Crystal, Symmetry, System, Functional, Remark, Result
Y2Ni3, Cmce, "(110) surface plane, 8.8 Å film", PBEsol, -, density of states N(E) averaged over approximately EF ± 0.2 eV 0.820 states/eV per atom
MnFeNiGa, F-43m, "(110) surface plane, 4.0 Å film", PBEsol+SOC, -, density of states N(E) averaged over approximately EF ± 0.2 eV 1.265 states/eV per atom; largest local spin magnetic moment μ_spin 3.631 Bohr magnetons; maximum on-site orbital magnetic moment (absolute value) 0.075 Bohr magnetons
Ge2Si2C, Imm2, "(100) surface plane, 7.1 Å film", PBEsol, "doubtful: the cells may differ in a second way, such as a distortion that only some of them made, so their differences needn't come from the stated change", density of states N(E) averaged over approximately EF ± 0.2 eV 0.222 states/eV per atom
YNiCu, Pmma, -, WC, -, density of states N(E) averaged over approximately EF ± 0.2 eV 0.646 states/eV per atom